- HfZrC2 (R-3m), +3.38% shear strain between [1-100] and [11-20]: PBEsol N(E) within ~0.2 eV of EF 0.150 states/eV per atom, strain energy per atom 8.122 meV/atom, shear stress component 6.120 GPa, average vF 5.841 10⁵ m/s
- Al2Co (P-3m1): PBEsol N(E) within ~0.2 eV of EF 0.388 states/eV per atom, average vF 5.535 10⁵ m/s, C11 305.8 GPa, C12 122.7 GPa, C13 44.45 GPa, C33 259.5 GPa